Within r²SCAN, an In atom (bonded to 5 O; to 6 O without the defect; 3.42 Å from the defect) at an O vacancy (charge +2; the missing O was bonded to 4 In; nearest metals In at 2.0 Å, In at 2.2 Å, In at 2.3 Å, In at 3.0 Å and Ga at 3.2 Å) in amorphous indium-gallium oxide (3:1 In:Ga) (remark: such values missed their lab check, which had only other elements; a learned potential made the glass) is found to have a C_Q(¹¹⁵In) of 162 MHz and an asymmetry parameter of the nuclear quadrupole interaction of 0.42.
Within BEEF-vdW on rescaled rev-vdW-DF2 geometries, the Si-terminated C54-TiSi2(111) surface with one Si atom at 4.4 Å depth replaced by O (shortest axis a, longest axis c, oxygen relaxes out of the lattice site) (remark: the same calculation in rev-vdW-DF2 missed its lab check on pure metals; the clean surface is partly reconstructed) is found to have a formation energy of substitutional O on the Si site relative to H2O(g) − H2(g) and Si(s) of 1.87 eV.
a free-standing (100) film of 6 cation layers cut from anatase (I41/amd) TiO2 (bare) was studied in r²SCAN+rVV10 (remark: the same calculation in HSE06 missed its lab check; the k-mesh can miss a band edge), where its bulk-referenced ionization potential (average of the two surfaces) equals 7.44 eV.
Within a collision-limit estimate on ωB97M-V//PBE0-D3(BJ), the gas-phase reaction Pb(OMe)4 → Pb(OMe)3 + OMe (remark: not checked against measurements) is found to have a log10 of the upper-bound first-order rate constant (s⁻¹) in the high-pressure limit at 200 °C of 0.2, a log10 of the upper-bound first-order rate constant (s⁻¹) in the high-pressure limit at 300 °C of 3.5 and a log10 of the upper-bound first-order rate constant (s⁻¹) in the high-pressure limit at 400 °C of 5.8.
Substitutional Si on the Sr site (SiSr) in cubic perovskite strontium titanium oxide (atoms exchanged with reservoirs of the pure elements) was studied in r²SCAN with HSE06 band edges (remark: the perfect host is probably unstable at 0 K; not checked against measurements), where its defect formation energy E^f for a mid-gap Fermi level equals 2.14 eV and its thermodynamically stable charge state at EF = E_VBM + Eg/2 equals 2 e.
Within r²SCAN on r²SCAN+rVV10 geometries, a C atom (bonded to H, 2 C and Co; one of 5 alike) of gaseous dicarbonyl(cyclopentadienyl)cobalt (CoCp(CO)2) (isolated molecule) is found to have a ground-state q_Bader(C) of -0.14 e, a Bader atomic charge q(C) in the core-hole final state, hole charge counted of -1.24 e and a range of initial-state C 1s core-level shifts among like atoms (max − min) of 0.25 eV.
Within transition-state theory on ωB97M(2)//PBE0-D3(BJ), the gas-phase reaction Sb(NHtBu)3 → Sb(NH2)(NHtBu)2 + Me2C=CH2 (remark: not checked against measurements) is found to have a log10 of the high-pressure-limit unimolecular rate constant k∞ in s⁻¹ at 200 °C of -17.5, a log10 of the high-pressure-limit unimolecular rate constant k∞ in s⁻¹ at 300 °C of -12.1 and a log10 of the high-pressure-limit unimolecular rate constant k∞ in s⁻¹ at 400 °C of -8.4.
Within HSE06 on r²SCAN geometries, an O atom (bonded to 3 Ga; 3.38 Å from the defect) at interstitial H (charge +1; as a hydroxyl; nearest metals Ga at 2.5 Å, Ga at 2.6 Å, Ga at 2.9 Å, Ga at 3.0 Å and Ga at 3.3 Å) in a-Ga2O3 (remark: such values missed their lab check; a learned potential made the glass) is found to have an oxygen-17 quadrupolar coupling C_Q of 6.27 MHz.
A Ga atom (with a share of the trapped electrons; neighbours O at 1.83, 1.89 and 1.95 Å; nearest metal In at 2.63 Å; 2.14 Å from the defect) at an O vacancy holding one H (charge -1; as H on metal; the missing O was bonded to 2 In, 1 Ga and 1 Zn; nearest metals In at 2.1 Å, Zn at 2.1 Å, Ga at 2.1 Å, In at 2.2 Å and Zn at 3.3 Å) in amorphous mixed oxide of indium, gallium and zinc in the atomic proportions 2:1:3 was studied in r²SCAN ΔSCF (remark: not checked against measurements; a learned potential made the glass; metals trap two of the electrons, and in HSE06 such forms are almost never as stable as charge +1; includes a lasting rearrangement of the glass; without the cell's charged background, about 0.2 eV higher per unit of positive charge), where its Ga 2p XPS binding energy shift vs. the mean over Ga atoms in the defect-free film equals -0.23 eV.
interstitial Cu at the Σ7 (321)[-111] symmetric tilt grain boundary in diamond-cubic Si (in charge state 0, with 1.66 nm² of boundary area per solute atom) was studied in HSE06 (remark: not checked against measurements), where its solute binding energy at the most stable site relative to an interstitial site in bulk Si, negative if bound equals -0.79 eV.
The reaction Hf(NMe2)4 → Hf(NMe2)3* + NMe2* (Hf(NMe2)4 = tetrakis(dimethylamido)hafnium) at a full inhibitor layer of hexafluoroacetylacetone (enol) (bound by Hhfac → C5HO2F6* + ½ H2; 2.5 per nm²) on clean Ru(0001) (1.57 nm² of surface per supercell) was studied in optB88-vdW//r²SCAN+rVV10 (remark: not checked against measurements; an unconfirmed saddle; the inhibitors move aside, over an unknown barrier), where its ΔETS (vs. separated reactants) equals 1.00 eV, its ETS − EIS, with the adsorbed state as initial state (IS) equals 2.09 eV and its increase in TS energy caused by the inhibitor, relative to the uninhibited surface, each at its best site equals 3.56 eV.
the reaction SeCl2(g) + e⁻ → SeCl⁻(g) + Cl(g) was studied in PBE0-D3(BJ)//ωB97X-D3(BJ) (remark: not checked against measurements), where its thermochemical threshold at 0 K equals 0.17 eV.
scission of surface-bound Ti(NH2)(HI)I into surface-bound Ti(NH2)I and HI on the N/Ti termination of TiN(100) was studied in r²SCAN+rVV10//rev-vdW-DF2 (remark: the same calculation in rev-vdW-DF2 missed its lab check; the top lies below the separated reactants or products), where its activation barrier relative to the adsorbed reactant equals 0.12 eV.
Within HSE06, Ti_Mo with adjacent adsorbed H in monolayer 2H-MoTe2 without substrate (remark: the same atoms are lower as another defect; not checked against measurements) is found to have a formation energy when neutral (from hcp Ti, H2 gas and bcc Mo) of -0.03 eV.
Within RPBE//rev-vdW-DF2, the elementary step Mo(OH)* + * → MoO* + H* on Mo5Si3(110) with Si termination (remark: the barrier may be too low, as DFT didn't follow the whole path) is found to have an activation barrier relative to the adsorbed reactant of 1.15 eV.
Within RPBE//r²SCAN+rVV10, the etch step *NbOCl + *Cl → NbOCl2(g) (the Nb is an adatom, and takes Cl from the terrace) on Nb(110) bearing 3.3 terrace Cl per nm² (periodic surface cell, 1.23 nm² in area) (remark: not checked against measurements; the open-shell product is less sure) is found to have a reaction energy including product desorption of 3.40 eV, a product desorption energy of 2.88 eV and a desorption energy of the gaseous product from its lowest adsorbed form found of 3.05 eV.
Within DD-r²SCAN, substitutional Nb on the Hf site paired with an O monovacancy (NbHf–VO) in m-hafnium dioxide (O site with 4 Hf ligands, mean bond length 2.20 Å, net spin moment 0 μB when the charge is +1 and 1 μB when it is 0) (remark: such values missed their lab check) is found to have a PL band width W(0 K) for electron capture by the +1 state of 0.50 eV.
Within DD-RSH-CAM, substitutional Si on the Al site (SiAl) in Al7 N8 Sc1 [Cm, No. 8] (ordered alloy, Wyckoff position 4b, coordinated by 4 N at an average distance of 1.89 Å) is found to have a nearest-neighbour Si–N distance, charge state 0 of 1.77 Å, an off-center distance of the Si dopant, charge state 0 of 0.15 Å, a nearest-neighbour Si–N distance, charge state -1 of 1.84 Å and an off-center distance of the Si dopant, charge state -1 of 0.40 Å.
Within DD-RSH-CAM, substitutional Mg on the C site (MgC) in 4H-carborundum (at the 2a Wyckoff position with 4 Si nearest neighbours, average distance 1.89 Å) (remark: a further charge may be stable) is found to have a highest stable defect charge state of 4 e and a lowest stable defect charge state of 0.00 e.
Within a collision-limit estimate on ωB97M(2)//PBE0-D3(BJ), the gas-phase reaction ZnCl(NEt2) → ZnCl + NEt2 (remark: not checked against measurements) is found to have a log10 of the upper-bound first-order rate constant (s⁻¹) in the high-pressure limit at 200 °C of -14.3, a log10 of the upper-bound first-order rate constant (s⁻¹) in the high-pressure limit at 300 °C of -8.5 and a log10 of the upper-bound first-order rate constant (s⁻¹) in the high-pressure limit at 400 °C of -4.5.
An O atom (bonded to 2 In and 1 Zn at 2.03 to 2.17 Å) in amorphous InGaZnO4 of low density (5.24 g/cm³) (defect-free, quenched sample 2) was studied in r²SCAN with semicore states (remark: such values missed their lab check; a learned potential made the glass), where its oxygen-17 quadrupolar coupling C_Q equals 4.14 MHz.
Within HSE06 on r²SCAN+rVV10 geometries, V/N co-substituted tetragonal Hf0.5Zr0.5O2 of space group P42/nmc, with V on 12.5% of cation sites and N on 6.25% of anion sites (fully relaxed, single Hf14Zr14V4O60N4 SQS) (remark: not checked against measurements; the tetragonal cell is distorted, and is tetragonal only on average) is found to have a calculated bandgap energy (counting any defect levels) of 3.60 eV.
gaseous NClBr (name: bromochloronitrogen) was studied in CCSD(T)//ωB97X-D3(BJ) (remark: not checked against measurements), where its vertical ionisation energy (VIE) equals 9.83 eV, its adiabatic ionization potential equals 9.75 eV, its E(neutral) − E(anion) with both at the neutral equilibrium geometry equals 1.73 eV, its adiabatic electron affinity (anion is a weakly bound complex of fragments) equals 2.27 eV and its vertical photodetachment energy of the anion (loosely associated fragments) equals 3.70 eV.
Substitutional S on the O site (SO) in alpha-aluminium oxide (total spin moment of 1 μB in the +3 charge state and 0 μB in the +2 charge state, with a metastable structure in the +3 charge state) was studied in HSE06 + one-dimensional multiphonon theory (remark: one charge is never the lowest (negative U); the repulsion is overstated; depends on where the coupling is taken; such values missed their lab check badly, and real capture can be far faster), where its σp(T = 300 K) for direct multiphonon capture of a hole at a defect of charge +2 equals 5.3e-22 cm², its σp(T = 150 K) for direct multiphonon capture of a hole at a defect of charge +2 equals 2.8e-24 cm², its σp(T = 450 K) for direct multiphonon capture of a hole at a defect of charge +2 equals 8.8e-21 cm², its nonradiative hole capture coefficient at 300 K, direct multiphonon emission, for a centre initially in charge state +2 equals 4.2e-15 cm³/s and its Ea(σp) near 300 K, q = +2 before capture equals 0.19 eV.
an adlayer of nitrogen atoms on the Ni/Si-terminated NiSi(010) slab (bulk lattice parameters b < a < c) (slab area 1.16 × 10⁻¹⁴ cm² per cell) was studied in harmonic free energies on r²SCAN+rVV10//rev-vdW-DF2 (remark: not checked against measurements; rough, and ignores reactions; a lower bound, as no denser layer was counted), where its equilibrium surface density of the adlayer, 200 °C, 10 Pa N2 equals 6.9 per nm², its equilibrium surface density of the adlayer, 300 °C, 10 Pa N2 equals 6.9 per nm² and its equilibrium surface density of the adlayer, 400 °C, 10 Pa N2 equals 6.9 per nm².
Within transition-state theory on HSE06-D3(BJ)//r²SCAN+rVV10, tetraisopropoxohafnium adsorbed on a full inhibitor layer of (dimethylamino)trimethylsilane (bound by SiMe3(NMe2) + H* → SiC3H9* + C2H7N; 2.8 per nm²) on non-crystalline SiO2 with 4.1 surface OH groups per square nanometer (supercell area 1.45 nm², p_gas = 10 Pa) (remark: not checked against measurements; one patch of a glass that a learned potential made; the slab has a lower form; with estimated vibrations) is found to have a log10 of the equilibrium fractional coverage by the intact molecule at 250 °C, ignoring reactions of -8.1.
Within DD-RSH-CAM, substitutional Zr on the Ge site (ZrGe) in zincblende GeSi is found to have a nearest-neighbour Zr–Si distance, charge state 0 of 2.52 Å and an off-center distance of the Zr dopant, charge state 0 of 0.97 Å.
Within ωB97M-V//ωB97X-D3(BJ), the gas-phase dissociative ionization e⁻ + RhCp(OH2) → RhCp + H2O⁺ + 2 e⁻ (remark: not checked against measurements) is found to have a thermochemical threshold at 0 K of 13.01 eV.
Within binary-encounter-Bethe (BEB) theory on Hartree-Fock orbitals with an ωB97M-V threshold, gaseous Ta(SH)5 (name: pentakis(sulfanyl)tantalum) (remark: not checked against measurements; Hartree-Fock's electronic state may differ from DFT's) is found to have a maximum total electron-impact ionization cross section of 23.1 Å² and an electron energy at the ionization cross section maximum of 64 eV.
a free pair of neutral carbon and argon atoms (most stable electronic state found, E = 0 for the dissociated atoms) was studied in scalar-relativistic r²SCAN (remark: not checked against measurements), where its E_int at R = 2.4 Å equals -0.051 eV.
the first transition structure in the reaction where the OH⁻ anion cleaves the Si–N bond of Si(NH2)3–N(SiH3)2 (a molecular model of silicon nitride) in water (3 further explicit waters, etchant at 1 mol/L, associative path; at this point: Si-O forms) was studied in B3LYP-D4/C-PCM, where its r(Si–N_leaving) equals 1.789 Å, its magnitude of the imaginary vibrational frequency equals 141 1/cm, its Si-O distance (forming bond) equals 2.533 Å and its ∠(incoming group···central atom–leaving group) equals 177 °.
Within r²SCAN+rVV10//rev-vdW-DF2, the surface reaction NH3(ads) + Cl(ads) → NH2(ads) + HCl(ads) on Al/Sc-terminated Al3Sc(111) (remark: not checked against measurements) is found to have an energy change of the surface reaction, each species adsorbed on its own of 1.41 eV.